DFT results

A Zn atom (bonded to 4 O; 3.38 Å from the defect) at an O vacancy holding two H (charge +2; as one H on metal and a hydroxyl; the missing O was bonded to 2 Ga and 1 Zn; nearest metals Ga at 1.8 Å, Zn at 2.2 Å, Ga at 2.9 Å, Zn at 3.1 Å and Ga at 3.2 Å) in Ga-Zn-O in the amorphous phase (Ga:Zn at. ratio 1:1) was studied in LAK on r2SCAN geometries (remark: such values missed their lab check; a learned potential made the glass), where its ⁶⁷Zn quadrupolar coupling constant C_Q equals -13.9 MHz. A Zn atom (bonded to 4 O; 3.44 Å from the defect) at an O vacancy holding two H (charge 0; as two H on metals; the missing O was bonded to 4 Zn; nearest metals Zn at 1.6 Å, Zn at 1.8 Å, Zn at 2.3 Å, Zn at 2.6 Å and Zn at 3.4 Å) in amorphous Ga-Zn oxide (Ga:Zn = 1:2) was studied in HSE06 on r2SCAN geometries (remark: such values missed their lab check; a learned potential made the glass), where its ⁶⁷Zn quadrupolar coupling constant C_Q equals 27.7 MHz. A Zn atom (bonded to 4 O; 3.30 Å from the defect) at interstitial H (charge -1; as H on metal; nearest metals Zn at 1.6 Å, In at 1.9 Å, Zn at 2.2 Å, In at 3.2 Å and In at 3.2 Å) in In-Zn-O in the amorphous phase (In:Zn at. ratio 1:1) was studied in DFT (r2SCAN) (remark: such values missed their lab check; a learned potential made the glass; usually not the lowest form at this charge), where its ⁶⁷Zn quadrupolar coupling constant C_Q equals 7.7 MHz and its quadrupolar asymmetry equals 0.85. Within DFT (r2SCAN), a Zn atom (bonded to 4 O at 1.95 to 2.00 Å) in In-Zn-O in the amorphous phase (In:Zn at. ratio 1:3) (no defects, quench #6) (remark: such values missed their lab check; a learned potential made the glass) is found to have a ⁶⁷Zn quadrupolar coupling constant C_Q of 24.1 MHz and a quadrupolar asymmetry of 0.51. Within HSE06 on r2SCAN geometries, a Zn atom (bonded to 4 O; 3.48 Å from the defect) at interstitial H (charge +1; as a hydroxyl; nearest metals Ga at 2.4 Å, Zn at 2.4 Å, Zn at 2.5 Å, Ga at 2.6 Å and Zn at 2.7 Å) in Ga-Zn-O in the amorphous phase (Ga:Zn at. ratio 1:5) (remark: such values missed their lab check; a learned potential made the glass; the sign means little, as η is near 1) is found to have a ⁶⁷Zn quadrupolar coupling constant C_Q of 18.8 MHz. A Zn atom (with a share of the trapped electrons; neighbours O at 1.91 and 1.91 Å; nearest metal Ga at 2.45 Å; 1.52 Å from the defect) at an O vacancy (charge 0; the missing O was bonded to 1 Ga and 3 Zn; nearest metals Zn at 1.5 Å, Ga at 1.6 Å, Zn at 2.0 Å, Zn at 2.7 Å and Zn at 3.5 Å) in In-Ga-Zn oxide (amorphous, 1:3:6 metal atomic ratio) was studied in DFT (r2SCAN) (remark: such values missed their lab check; a learned potential made the glass), where its ⁶⁷Zn quadrupolar coupling constant C_Q equals 50.0 MHz and its quadrupolar asymmetry equals 0.28. Within DFT (r2SCAN), a Zn atom (bonded to 4 O at 1.95 to 2.03 Å) (the lower in coupling of 2 such) in In-Zn-O in the amorphous phase (In:Zn at. ratio 1:5) (no defects, quench #4) (remark: such values missed their lab check; a learned potential made the glass) is found to have a ⁶⁷Zn quadrupolar coupling constant C_Q of -10.0 MHz and a quadrupolar asymmetry of 0.63. Within HSE06 on r2SCAN geometries, a Zn atom (bonded to 4 O; to 3 O without the defect; 3.40 Å from the defect) at an O vacancy with one H 2.4 Å away (charge -1; as H on metal; the missing O was bonded to 1 In, 1 Ga and 2 Zn; the metals nearest to the vacant site are Zn at 1.5 Å, Zn at 1.6 Å, In at 2.0 Å, Ga at 3.0 Å and Ga at 3.6 Å) in In-Ga-Zn oxide (amorphous, 1:1:2 metal atomic ratio) (remark: such values missed their lab check; a learned potential made the glass; it may ionize in a larger cell; metals trap two of the electrons, and in HSE06 such forms are almost never as stable as charge +1; includes a lasting rearrangement of the glass) is found to have a ⁶⁷Zn quadrupolar coupling constant C_Q of -24.2 MHz. Within HSE06 on r2SCAN geometries, a Zn atom (bonded to 4 O; 3.39 Å from the defect) at an O vacancy with one H 2.5 Å away (charge -1; as H on metal; the missing O was bonded to 1 In and 3 Zn; the metals nearest to the vacant site are In at 1.6 Å, Zn at 1.8 Å, Zn at 1.8 Å, Zn at 2.1 Å and In at 3.4 Å) in In-Zn-O in the amorphous phase (In:Zn at. ratio 1:2) (remark: such values missed their lab check; a learned potential made the glass; it may ionize in a larger cell; metals trap two of the electrons, and in HSE06 such forms are almost never as stable as charge +1) is found to have a ⁶⁷Zn quadrupolar coupling constant C_Q of -10.3 MHz. Within HSE06 on r2SCAN geometries, a Zn atom (bonded to 4 O; to 5 O without the defect; 2.46 Å from the defect) at an O vacancy (charge +2; the missing O was bonded to 2 Ga and 2 Zn; nearest metals Ga at 2.1 Å, Zn at 2.2 Å, Zn at 2.5 Å, Ga at 2.6 Å and Ga at 3.4 Å) in In-Ga-Zn oxide (amorphous, 1:2:1 metal atomic ratio) (remark: such values missed their lab check; a learned potential made the glass) is found to have a ⁶⁷Zn quadrupolar coupling constant C_Q of 21.4 MHz. A Zn atom (bonded to 4 O; 2.18 Å from the defect) at an O vacancy (charge +2; the missing O was bonded to 1 In, 1 Ga and 2 Zn; nearest metals Zn at 2.2 Å, Ga at 2.3 Å, Zn at 2.4 Å, In at 2.6 Å and Zn at 3.4 Å) in In-Ga-Zn oxide (amorphous, 2:1:3 metal atomic ratio) was studied in DFT (r2SCAN) (remark: such values missed their lab check; a learned potential made the glass), where its ⁶⁷Zn quadrupolar coupling constant C_Q equals 21.7 MHz and its quadrupolar asymmetry equals 0.80. A Zn atom (bonded to 4 O; 2.45 Å from the defect) at an O vacancy with one H 4.3 Å away (charge +1; as H on metal; the missing O was bonded to 3 Ga and 1 Zn; the metals nearest to the vacant site are Ga at 2.1 Å, Zn at 2.2 Å, Ga at 2.4 Å, Ga at 2.5 Å and Ga at 3.1 Å) in InGaZnO4 in a low-density amorphous state at 5.53 g/cm³ was studied in DFT (r2SCAN) (remark: such values missed their lab check; a learned potential made the glass; the structure isn't a minimum in HSE06), where its ⁶⁷Zn quadrupolar coupling constant C_Q equals 20.4 MHz and its quadrupolar asymmetry equals 0.26.